DFT results

crystal	case	theory	remark	transition level above valence band of 4H-SiC (-1/-2) [eV]
substitutional B on the C site with added H near the SiO₂/4H-SiC{0001} interface	3.8 Å deep in 4H-SiC, interface 1, Si-face (0001) 4H-SiC/SiO₂	HSE06	one site in one model; a metastable level; the passivant doesn't stay bonded at the defect; this method missed its lab check	2.27